Calculated properties

amorphous multicomponent oxide with In, Ga and Zn cations in a mole ratio of 2:3:1, O atom (bonded to 3 Ga; 3.23 Å from the defect) at interstitial H (charge +1; as a hydroxyl; nearest metals Ga at 2.4 Å, Ga at 2.5 Å, In at 2.7 Å, Ga at 2.9 Å and Ga at 3.0 Å) by HSE06 on r2SCAN geometries (remark: such values missed their lab check; a learned potential made the glass) → C_Q(¹⁷O) 5.92 MHz
clean monoclinic ZrO$_{2}$($\bar{1}$11), reaction Zr(NMe2)4 → Zr(NMe2)3* + NMe2* (dissociative adsorption), computational cell spanning 1.33 nm^2 by HSE06-D3(BJ)//r2SCAN+rVV10 (remark: other bonds change too; the saddle covers only a later part of the step) → calculated gap between the highest occupied and lowest unoccupied levels of the thin slab at the transition state (surface states included) 3.46 eV
a-In-Zn-O (cation ratio In:Zn = 1:2), O atom (bonded to 1 In and 3 Zn; 3.64 Å from the defect) at interstitial H (charge -1; as a hydroxyl; nearest metals Zn at 2.3 Å, In at 2.4 Å, Zn at 2.5 Å, Zn at 2.6 Å and In at 3.1 Å) by HSE06 on r2SCAN geometries (remark: such values missed their lab check; a learned potential made the glass; it may ionize in a larger cell; metals trap two of the electrons, and in HSE06 such forms are almost never as stable as charge +1; includes a lasting rearrangement of the glass) → C_Q(¹⁷O) -1.50 MHz
gas-phase conversion of TiI₄ to TiBrI₃ via protonolysis by HBr with release of HI by transition-state theory with Eckart tunneling on PBE0-D3(BJ)//ωB97X-D3(BJ) (remark: the same calculation in ωB97M-V missed its lab check on rates) → log₁₀ of the rate coefficient in cm³ molecule⁻¹ s⁻¹ at 100 °C in the high-pressure limit -17.7, log₁₀ of the rate coefficient in cm³ molecule⁻¹ s⁻¹ at 200 °C in the high-pressure limit -16.5, log₁₀ of the rate coefficient in cm³ molecule⁻¹ s⁻¹ at 300 °C in the high-pressure limit -15.6, log₁₀ of the rate coefficient in cm³ molecule⁻¹ s⁻¹ at 400 °C in the high-pressure limit -15.0
hafnon (HfSiO$_{4}$), Y–B defect pair (Y$_{Hf}$–B$_{Si}$), charge -1, spin 1/2, about Cs symmetry, nucleus: Hf with 8 O at 2.06 to 2.45 Å, 2.2 Å from the atom with the most spin by DD-PBE0 on HSE06 geometries → Voronoi atomic spin population ρ -0.007 electrons
dissociation of adsorbed CH$_{3}$CH(CH$_{3}$)OH into adsorbed CH$_{3}$CH(CH$_{3}$)O and H on PF$_{3}$-precovered Ir(111) (2.9 PF$_{3}$ per nm²), periodic surface cell of 1.03 square nanometres by RPBE//rev-vdW-DF2 (remark: any barrier to entering the layer is left out) → transition-state energy referenced to the vapor-phase reactant 1.02 eV
hexagonal Ru (P6$_{3}$/mmc, No. 194), manganese as a solute on the (0001) face, one Mn adatom attached every 8.1 Å along the close-packed, square-faceted A step, on unreconstructed vicinal (01$\bar{1}$9) with alternating A and B steps an average of 10.5 Å apart by DFT-PBEsol → atomic magnetic moment of manganese 3.5 μ_B
hydroxylated m-HfO$_{2}$($\bar{1}$11) slab with 2.3 singly coordinated and 2.3 bridge-bonded OH groups per nm² of surface, N atom (bonded to H and 2 C, and to Hf of the surface; donating an H bond to O) of intact adsorbed HNEt2, adsorption density 0.76 nm⁻² by PBEsol ΔSCF on r2SCAN+rVV10 geometries (remark: not checked against measurements) → core-level N 1s binding-energy shift (relative to N bonded to H and 2 C in gaseous HNEt2) -0.17 eV